Calculated properties

| Compound | Space group | Theory | Result |
|---|---|---|---|
| tetragonal NiAu2 | I4/mmm | r2SCAN | imaginary dielectric function ε_2 (interband only) at 0.5 eV 80; imaginary dielectric function ε_2 (interband only) at 0.75 eV 56; imaginary dielectric function ε_2 (interband only) at 1 eV 45; imaginary dielectric function ε_2 (interband only) at 1.25 eV 35; imaginary dielectric function ε_2 (interband only) at 1.5 eV 27; imaginary dielectric function ε_2 (interband only) at 2 eV 18 |
| cubic HfNb15 | Pm-3m | r2SCAN | imaginary dielectric function ε_2 (interband only) at 0.5 eV 46; imaginary dielectric function ε_2 (interband only) at 0.75 eV 15; imaginary dielectric function ε_2 (interband only) at 1 eV 13; imaginary dielectric function ε_2 (interband only) at 1.25 eV 14; imaginary dielectric function ε_2 (interband only) at 1.5 eV 15; imaginary dielectric function ε_2 (interband only) at 2 eV 14 |
| NiAuAl4 | P4/mmm | r2SCAN | imaginary dielectric function ε_2 (interband only) at 3 eV 17; imaginary dielectric function ε_2 (interband only) at 5 eV 5.3 |
| tetragonal URh2B2C | I4/mmm | r2SCAN | imaginary dielectric function ε_2 (interband only) at 3 eV 15; imaginary dielectric function ε_2 (interband only) at 5 eV 6.3 |
| orthorhombic Zr5Si | Cmmm | r2SCAN | imaginary dielectric function ε_2 (interband only) at 3 eV 17; imaginary dielectric function ε_2 (interband only) at 5 eV 9.3 |
| cubic CuNi4S8 | F-43m | r2SCAN | imaginary dielectric function ε_2 (interband only) at 0.5 eV 6.0; imaginary dielectric function ε_2 (interband only) at 0.75 eV 12; imaginary dielectric function ε_2 (interband only) at 1 eV 23; imaginary dielectric function ε_2 (interband only) at 1.25 eV 26; imaginary dielectric function ε_2 (interband only) at 1.5 eV 26; imaginary dielectric function ε_2 (interband only) at 2 eV 17 |
| trigonal SrCaCu2Si2 | P-3m1 | r2SCAN | imaginary dielectric function ε_2 (interband only) at 3 eV 3.5; imaginary dielectric function ε_2 (interband only) at 5 eV 6.1 |
| cubic Sc6ZrS8 | Fm-3m | r2SCAN | imaginary dielectric function ε_2 (interband only) at 0.5 eV 40; imaginary dielectric function ε_2 (interband only) at 0.75 eV 16; imaginary dielectric function ε_2 (interband only) at 1 eV 5.1; imaginary dielectric function ε_2 (interband only) at 1.25 eV 3.3; imaginary dielectric function ε_2 (interband only) at 1.5 eV 4.1; imaginary dielectric function ε_2 (interband only) at 2 eV 2.0 |
| hexagonal Nd2Tl | P6_3/mmc | r2SCAN | imaginary dielectric function ε_2 (interband only) at 3 eV 14; imaginary dielectric function ε_2 (interband only) at 5 eV 4.8 |
| tetragonal CaPt4Ga2 | P4_2/mnm | r2SCAN | imaginary dielectric function ε_2 (interband only) at 3 eV 14; imaginary dielectric function ε_2 (interband only) at 5 eV 5.3 |
| hexagonal YPt3Ga2 | P6/mmm | r2SCAN | imaginary dielectric function ε_2 (interband only) at 0.5 eV 19; imaginary dielectric function ε_2 (interband only) at 0.75 eV 37; imaginary dielectric function ε_2 (interband only) at 1 eV 30; imaginary dielectric function ε_2 (interband only) at 1.25 eV 20; imaginary dielectric function ε_2 (interband only) at 1.5 eV 16; imaginary dielectric function ε_2 (interband only) at 2 eV 12 |
| monoclinic HfNb5C6 | C2/m | r2SCAN | imaginary dielectric function ε_2 (interband only) at 0.5 eV 64; imaginary dielectric function ε_2 (interband only) at 0.75 eV 24; imaginary dielectric function ε_2 (interband only) at 1 eV 13; imaginary dielectric function ε_2 (interband only) at 1.25 eV 11; imaginary dielectric function ε_2 (interband only) at 1.5 eV 9.6; imaginary dielectric function ε_2 (interband only) at 2 eV 8.8 |
| Y3N2S | P-3m1 | r2SCAN | imaginary dielectric function ε_2 (interband only) at 3 eV 0.63; imaginary dielectric function ε_2 (interband only) at 5 eV 5.2 |
| monoclinic CaYPt | C2/m | r2SCAN | imaginary dielectric function ε_2 (interband only) at 0.5 eV 42; imaginary dielectric function ε_2 (interband only) at 0.75 eV 44; imaginary dielectric function ε_2 (interband only) at 1 eV 27; imaginary dielectric function ε_2 (interband only) at 1.25 eV 21; imaginary dielectric function ε_2 (interband only) at 1.5 eV 18; imaginary dielectric function ε_2 (interband only) at 2 eV 13 |
| Ba2Pt3Zn | Pmm2 | r2SCAN | imaginary dielectric function ε_2 (interband only) at 0.5 eV 15; imaginary dielectric function ε_2 (interband only) at 0.75 eV 17; imaginary dielectric function ε_2 (interband only) at 1 eV 8.6; imaginary dielectric function ε_2 (interband only) at 1.25 eV 11; imaginary dielectric function ε_2 (interband only) at 1.5 eV 12; imaginary dielectric function ε_2 (interband only) at 2 eV 14 |
| tetragonal Sr2Pt4AuSn3 | P-4m2 | r2SCAN | imaginary dielectric function ε_2 (interband only) at 3 eV 7.7; imaginary dielectric function ε_2 (interband only) at 5 eV 5.6 |
| orthorhombic BaSrCuGeSi2 | Fmmm | r2SCAN | imaginary dielectric function ε_2 (interband only) at 3 eV 12; imaginary dielectric function ε_2 (interband only) at 5 eV 7.4 |
| rhombohedral CuInSn2 | R3m | r2SCAN | imaginary dielectric function ε_2 (interband only) at 3 eV 9.2; imaginary dielectric function ε_2 (interband only) at 5 eV 3.8 |
| ScMg2Ru | P4mm | r2SCAN | imaginary dielectric function ε_2 (interband only) at 3 eV 13; imaginary dielectric function ε_2 (interband only) at 5 eV 7.8 |
| rhombohedral SrMg2In4Al | R-3m | r2SCAN | imaginary dielectric function ε_2 (interband only) at 0.5 eV 105; imaginary dielectric function ε_2 (interband only) at 0.75 eV 98; imaginary dielectric function ε_2 (interband only) at 1 eV 54; imaginary dielectric function ε_2 (interband only) at 1.25 eV 42; imaginary dielectric function ε_2 (interband only) at 1.5 eV 32; imaginary dielectric function ε_2 (interband only) at 2 eV 26 |
| tetragonal Y2IrInC | P4/mmm | r2SCAN | imaginary dielectric function ε_2 (interband only) at 3 eV 11; imaginary dielectric function ε_2 (interband only) at 5 eV 5.4 |
| tetragonal Y8InS4 | I4/m | r2SCAN+rVV10 | imaginary dielectric function ε_2 (interband only) at 3 eV 7.8; imaginary dielectric function ε_2 (interband only) at 5 eV 5.3 |
| orthorhombic Pt3Ge | Cmcm | r2SCAN | imaginary dielectric function ε_2 (interband only) at 3 eV 14; imaginary dielectric function ε_2 (interband only) at 5 eV 7.9 |
| tetragonal Ti2CrIr | P4/mmm | r2SCAN | imaginary dielectric function ε_2 (interband only) at 0.5 eV 28; imaginary dielectric function ε_2 (interband only) at 0.75 eV 25; imaginary dielectric function ε_2 (interband only) at 1 eV 28; imaginary dielectric function ε_2 (interband only) at 1.25 eV 29; imaginary dielectric function ε_2 (interband only) at 1.5 eV 31; imaginary dielectric function ε_2 (interband only) at 2 eV 30 |
| La2Pd3ZnGe4 | P-4m2 | r2SCAN | imaginary dielectric function ε_2 (interband only) at 3 eV 12; imaginary dielectric function ε_2 (interband only) at 5 eV 7.7 |
| Sc2MgMn | P4/mmm | r2SCAN | imaginary dielectric function ε_2 (interband only) at 3 eV 8.5; imaginary dielectric function ε_2 (interband only) at 5 eV 5.7 |
| orthorhombic Y4CTe3 | Cmmm | r2SCAN+rVV10 | imaginary dielectric function ε_2 (interband only) at 0.5 eV 19; imaginary dielectric function ε_2 (interband only) at 0.75 eV 15; imaginary dielectric function ε_2 (interband only) at 1 eV 6.7; imaginary dielectric function ε_2 (interband only) at 1.25 eV 5.9; imaginary dielectric function ε_2 (interband only) at 1.5 eV 6.1; imaginary dielectric function ε_2 (interband only) at 2 eV 7.5 |
| orthorhombic Ta7Nb5 | Immm | r2SCAN | imaginary dielectric function ε_2 (interband only) at 0.5 eV 17; imaginary dielectric function ε_2 (interband only) at 0.75 eV 7.4; imaginary dielectric function ε_2 (interband only) at 1 eV 7.1; imaginary dielectric function ε_2 (interband only) at 1.25 eV 8.6; imaginary dielectric function ε_2 (interband only) at 1.5 eV 8.7; imaginary dielectric function ε_2 (interband only) at 2 eV 8.7 |
| Au4Al | I4/m | r2SCAN | imaginary dielectric function ε_2 (interband only) at 0.5 eV 62; imaginary dielectric function ε_2 (interband only) at 0.75 eV 49; imaginary dielectric function ε_2 (interband only) at 1 eV 37; imaginary dielectric function ε_2 (interband only) at 1.25 eV 16; imaginary dielectric function ε_2 (interband only) at 1.5 eV 12; imaginary dielectric function ε_2 (interband only) at 2 eV 9.7 |
| cubic vanadium | Pm-3n | r2SCAN | imaginary dielectric function ε_2 (interband only) at 3 eV 20; imaginary dielectric function ε_2 (interband only) at 5 eV 6.8 |
| ScTiW2C3 | Cm | r2SCAN | imaginary dielectric function ε_2 (interband only) at 3 eV 14; imaginary dielectric function ε_2 (interband only) at 5 eV 11 |
| tetragonal Ca4Pt | I4_1/amd | r2SCAN | imaginary dielectric function ε_2 (interband only) at 3 eV 2.0; imaginary dielectric function ε_2 (interband only) at 5 eV 3.0 |